Simulation summary

Compound	Space group	System	Method	Surface energy per unit area [J/m2]
CaY2O4	Fd-3m	(111) surface	DFT (r2SCAN)	1.55
Ti4Rh3	R-3	(41-50) face	DFT (r2SCAN)	2.05
Sb8Te3	R-3m	(0001) surface	r2SCAN+D4	0.18
defect chalcopyrite zinc aluminum telluride	-	(100) face	DFT (r2SCAN)	0.43
LaRh6Si4	P-6m2	(10-11) surface	DFT (r2SCAN)	1.96
β-nickelous oxalate	-	(011) face	r2SCAN+U	0.35
Sr3Bi2O	Cmcm	(110) surface	r2SCAN+rVV10	0.65
Fe5GeB2	I4/mcm	(102) face	DFT (r2SCAN)	2.06